Computed values

According to r2SCAN, AlZnPSe (space group Pmn21) has an E_form of -0.7 eV/atom.